crystal; space group; theory; result
tetragonal Mg4LaSr3; P4/mmm; r²SCAN; "crystal elongation from the Wulff construction 1; Wulff shape flatness 1.03; relative area of the most exposed facet family in the Wulff construction 39 %; weighted surface energy of the Wulff shape 0.61 J/m^2; ΔEf (5 nm particle) 0.112 eV/atom; equilibrium morphology sphericity 0.95"
rhombohedral Sn2Au3Yb2; R-3m; r²SCAN+rVV10; "crystal elongation from the Wulff construction 1; Wulff shape flatness 1.08; relative area of the most exposed facet family in the Wulff construction 34 %; weighted surface energy of the Wulff shape 1.126 J/m^2; ΔEf (5 nm particle) -0.568 eV/atom; equilibrium morphology sphericity 0.96"
G-type lanthanum disilicate; -; r²SCAN+rVV10; "crystal elongation from the Wulff construction 1.11; Wulff shape flatness 1.35; relative area of the most exposed facet family in the Wulff construction 21 %; weighted surface energy of the Wulff shape 1.249 J/m^2; ΔEf (5 nm particle) -3.383 eV/atom; equilibrium morphology sphericity 0.92"
monoclinic Ta3Hf2Si4; P2_1/c; r²SCAN; "crystal elongation from the Wulff construction 1; Wulff shape flatness 1.116; relative area of the most exposed facet family in the Wulff construction 18 %; weighted surface energy of the Wulff shape 2.26 J/m^2; ΔEf (5 nm particle) -0.516 eV/atom; equilibrium morphology sphericity 0.95"
triclinic copper tungstate; -; r²SCAN; "crystal elongation from the Wulff construction 1.53; Wulff shape flatness 1.45; relative area of the most exposed facet family in the Wulff construction 35 %; weighted surface energy of the Wulff shape 0.603 J/m^2; ΔEf (5 nm particle) -1.735 eV/atom; equilibrium morphology sphericity 0.85"
Ta2VO6; P42/mnm; r²SCAN+U+rVV10; "crystal elongation from the Wulff construction 1.22; Wulff shape flatness 1; relative area of the most exposed facet family in the Wulff construction 42 %; weighted surface energy of the Wulff shape 1.59 J/m^2; ΔEf (5 nm particle) -2.868 eV/atom; equilibrium morphology sphericity 0.93"
Hf5Ge3; P63/mcm; r²SCAN; "crystal elongation from the Wulff construction 1; Wulff shape flatness 1.102; relative area of the most exposed facet family in the Wulff construction 34 %; weighted surface energy of the Wulff shape 1.92 J/m^2; ΔEf (5 nm particle) -0.451 eV/atom; equilibrium morphology sphericity 0.96"
enargite-type Cu3SbS4; -; r²SCAN+rVV10; "crystal elongation from the Wulff construction 1.26; Wulff shape flatness 1.06; weighted surface energy of the Wulff shape 0.46 J/m^2; ΔEf (5 nm particle) -0.231 eV/atom; equilibrium morphology sphericity 0.91"
orthorhombic ZnHf3N; Cmcm; r²SCAN+rVV10; "crystal elongation from the Wulff construction 1.01; Wulff shape flatness 1.048; relative area of the most exposed facet family in the Wulff construction 28 %; weighted surface energy of the Wulff shape 2.39 J/m^2; ΔEf (5 nm particle) -0.712 eV/atom; equilibrium morphology sphericity 0.95"
hexagonal Ir6CaSi4; P-6m2; r²SCAN; "crystal elongation from the Wulff construction 1; Wulff shape flatness 1.129; weighted surface energy of the Wulff shape 2.09 J/m^2; ΔEf (5 nm particle) -0.575 eV/atom; equilibrium morphology sphericity 0.95"
cubic GaSr3O; Pm-3m; r²SCAN; "crystal elongation from the Wulff construction 1; Wulff shape flatness 1; weighted surface energy of the Wulff shape 0.634 J/m^2; ΔEf (5 nm particle) -1.233 eV/atom; equilibrium morphology sphericity 0.93"
monoclinic ordered W0.2Mo0.8; C2/m; r²SCAN; "crystal elongation from the Wulff construction 1; Wulff shape flatness 1.01; weighted surface energy of the Wulff shape 3.193 J/m^2; ΔEf (5 nm particle) 0.391 eV/atom; equilibrium morphology sphericity 0.96"
cubic Ir3ScB; Pm-3m; r²SCAN; "crystal elongation from the Wulff construction 1; Wulff shape flatness 1; relative area of the most exposed facet family in the Wulff construction 32 %; weighted surface energy of the Wulff shape 2.228 J/m^2; ΔEf (5 nm particle) -0.463 eV/atom; equilibrium morphology sphericity 0.97"
rhombohedral NiNb; R-3m; r²SCAN+rVV10; "crystal elongation from the Wulff construction 1; Wulff shape flatness 1.02; relative area of the most exposed facet family in the Wulff construction 29 %; weighted surface energy of the Wulff shape 2.872 J/m^2; ΔEf (5 nm particle) 0.099 eV/atom; equilibrium morphology sphericity 0.97"
ThRh3B; Pm-3m; r²SCAN; "crystal elongation from the Wulff construction 1; Wulff shape flatness 1; relative area of the most exposed facet family in the Wulff construction 37 %; weighted surface energy of the Wulff shape 1.967 J/m^2; ΔEf (5 nm particle) -0.691 eV/atom; equilibrium morphology sphericity 0.97"
hexagonal Ca5Sb3; P6_3/mcm; r²SCAN; "crystal elongation from the Wulff construction 1; Wulff shape flatness 1.37; relative area of the most exposed facet family in the Wulff construction 37 %; weighted surface energy of the Wulff shape 0.63 J/m^2; ΔEf (5 nm particle) -1.026 eV/atom; equilibrium morphology sphericity 0.94"